Computed values

When a Te self-interstitial in rock-salt BaTe (Fm-3m, No. 225) is calculated with r2SCAN+rVV10 with HSE06 band edges, the zero-phonon line for electron capture in charge state +1 is 2.01 eV, the lattice reorganization energy λ (e⁻ capture, initial q = +1) is 0.43 eV, the photoluminescence peak energy for radiative recombination of a conduction-band electron with the defect in charge state +1 is 1.59 eV and the spectral width of the emission at T = 300 K (e⁻ capture, initial q = +1) is 0.35 eV.